compound	symmetry	system	method	remark	result
alpha-alumina	-	Ge substitutional on Al next to a Ge substitutional on Al, charge -1, spin 1/2, about C1 symmetry, nucleus: O with 3 Al at 1.83 to 1.94 Å and 1 Ge at 2.05 Å, 2.05 Å from the atom with the most spin	PBEsol on HSE06 geometries	this charge is never the stable one	a_iso(¹⁷O) -116 MHz; ¹⁷O anisotropic HFCC A_aniso (A∥ = A_iso + 2A_aniso) -19.1 MHz; C_Q(¹⁷O) 2.24 MHz; local spin population from Voronoi analysis 0.123 electrons
monoclinic hafnium oxide	P21/c, monoclinic	N in an interstitial position next to a Zr substitutional on Hf, charge 0, spin 1/2, about C1 symmetry, nucleus: O with 1 Zr at 2.05 Å and 2 Hf at 2.06 to 2.10 Å, 3.67 Å from the atom with the most spin	PBEsol on HSE06 geometries	this charge is never the stable one	a_iso(¹⁷O) -2.25 MHz; ¹⁷O anisotropic HFCC A_aniso (A∥ = A_iso + 2A_aniso) -2.12 MHz; C_Q(¹⁷O) -0.70 MHz; local spin population from Voronoi analysis 0.013 electrons
monoclinic zirconia	-	Ir substitutional on Zr, charge 0, spin 1/2, about C1 symmetry, nucleus: O with 1 Ir at 1.94 Å and 2 Zr at 2.07 to 2.19 Å, 1.94 Å from the atom with the most spin	r2SCAN on HSE06 geometries	in a test radical the isotropic part was over 25% off the all-electron value	a_iso(¹⁷O) -14.8 MHz; ¹⁷O anisotropic HFCC A_aniso (A∥ = A_iso + 2A_aniso) -15.6 MHz
ordered Hf0.5Zr0.5O2	Pc, monoclinic	Mg substitutional on Hf next to a F substitutional on O, polar orthorhombic phase, Hf and Zr in alternate (001) planes, charge 0, spin 1/2, on the O site with 1 Hf and 2 Zr at a mean 2.11 Å, about C1 symmetry, nucleus: O with 2 Zr at 2.05 to 2.15 Å and 1 Hf at 2.13 Å, 2.78 Å from the atom with the most spin	r2SCAN on HSE06 geometries	this charge is never the stable one; in a test radical the isotropic part was over 25% off the all-electron value	a_iso(¹⁷O) -5.90 MHz; ¹⁷O anisotropic HFCC A_aniso (A∥ = A_iso + 2A_aniso) -4.33 MHz
cubic yttrium oxide	-	H in an interstitial position next to H in an interstitial position, charge +1, spin 1/2, about C1 symmetry, nucleus: O with 4 Y at 2.21 to 2.33 Å, 2.55 Å from the atom with the most spin	hybrid DFT (HSE06)	this charge is never the stable one	a_iso(¹⁷O) -11.7 MHz; ¹⁷O anisotropic HFCC A_aniso (A∥ = A_iso + 2A_aniso) -8.65 MHz; C_Q(¹⁷O) -0.81 MHz; EFG asymmetry (V_xx − V_yy)/V_zz 0.76; local spin population from Voronoi analysis 0.049 electrons; N_s↑ − N_s↓ in the atom's PAW sphere 0.002 electrons
monoclinic gallium oxide	-	Hf substitutional on Ga next to a Be substitutional on Ga, charge +1, spin 1/2, on the Ga site with 4 O at a mean 1.84 Å and the Ga site with 6 O at a mean 2.00 Å, about C1 symmetry, nucleus: O with 1 Be at 1.60 Å and 2 Ga at 1.83 to 1.94 Å, 2.66 Å from the atom with the most spin	DD-PBE0 on HSE06 geometries	-	a_iso(¹⁷O) -3.27 MHz; ¹⁷O anisotropic HFCC A_aniso (A∥ = A_iso + 2A_aniso) -4.12 MHz; C_Q(¹⁷O) 5.57 MHz; local spin population from Voronoi analysis 0.021 electrons
hexagonal La2O3	P-3m1	Fe on La's site, charge +1, spin 3, about Cs symmetry, nucleus: O with 1 Fe at 1.91 Å and 3 La at 2.50 to 2.62 Å, 1.91 Å from the atom with the most spin	hybrid DFT (HSE06)	-	a_iso(¹⁷O) -7.82 MHz; ¹⁷O anisotropic HFCC A_aniso (A∥ = A_iso + 2A_aniso) -0.98 MHz; C_Q(¹⁷O) -1.67 MHz; EFG asymmetry (V_xx − V_yy)/V_zz 0.51; local spin population from Voronoi analysis 0.183 electrons; N_s↑ − N_s↓ in the atom's PAW sphere 0.006 electrons
tetragonal germanium dioxide	-	N substitutional on O next to an As substitutional on Ge, charge +1, spin 1/2, about Cs symmetry, nucleus: O with 1 As at 1.85 Å and 2 Ge at 1.94 Å, 2.43 Å from the atom with the most spin	hybrid DFT (HSE06)	-	a_iso(¹⁷O) 4.96 MHz; ¹⁷O anisotropic HFCC A_aniso (A∥ = A_iso + 2A_aniso) -1.50 MHz; C_Q(¹⁷O) 8.50 MHz; EFG asymmetry (V_xx − V_yy)/V_zz 0.52; local spin population from Voronoi analysis 0.000 electrons; N_s↑ − N_s↓ in the atom's PAW sphere -0.001 electrons
rock-salt magnesium oxide	-	Mg monovacancy next to a N substitutional on O, charge -1, spin 1, about C2v symmetry, nucleus: O with 6 Mg at 2.10 to 2.11 Å, 5.93 Å from the atom with the most spin, mean of 2 alike	PBEsol on HSE06 geometries	-	a_iso(¹⁷O) -0.24 MHz; ¹⁷O anisotropic HFCC A_aniso (A∥ = A_iso + 2A_aniso) -0.37 MHz; C_Q(¹⁷O) -0.18 MHz; local spin population from Voronoi analysis 0.004 electrons
tetragonal HfSiO4 (hafnium silicate)	I41/amd, tetragonal	Ti substitutional on Hf next to a F substitutional on O, charge 0, spin 1/2, about Cs symmetry, nucleus: O with 1 Si at 1.63 Å, 1 Ti at 2.20 Å and 1 Hf at 2.21 Å, 2.2 Å from the atom with the most spin	PBEsol on HSE06 geometries	-	a_iso(¹⁷O) 5.58 MHz; ¹⁷O anisotropic HFCC A_aniso (A∥ = A_iso + 2A_aniso) -0.86 MHz; C_Q(¹⁷O) 2.97 MHz; local spin population from Voronoi analysis 0.012 electrons
α-quartz silica	-	S substitutional on O next to a F substitutional on O, charge 0, spin 1/2, about C1 symmetry, nucleus: O with 2 Si at 1.62 Å, 3.3 Å from the atom with the most spin	DD-PBE0 on HSE06 geometries	this charge is never the stable one	a_iso(¹⁷O) -6.78 MHz; ¹⁷O anisotropic HFCC A_aniso (A∥ = A_iso + 2A_aniso) -1.16 MHz; C_Q(¹⁷O) -5.46 MHz; local spin population from Voronoi analysis 0.015 electrons
tetragonal ZrSiO4 (zirconium silicate)	I41/amd, tetragonal	P substitutional on Si next to a F substitutional on O, charge +1, spin 1/2, about Cs symmetry, nucleus: O with 1 P at 1.54 Å and 2 Zr at 2.22 to 2.41 Å, 1.54 Å from the atom with the most spin, mean of 2 alike	DD-PBE0 on HSE06 geometries	this charge is never the stable one	a_iso(¹⁷O) -36.4 MHz; ¹⁷O anisotropic HFCC A_aniso (A∥ = A_iso + 2A_aniso) -16.0 MHz; C_Q(¹⁷O) -5.28 MHz; local spin population from Voronoi analysis 0.088 electrons